| crystal | case | theory | energy difference ΔE with respect to the R3m phase [meV atom⁻¹] |
|---|---|---|---|
| moissanite-6H (SiC) | input structure in space group P63mc | AM05 | -0.64 |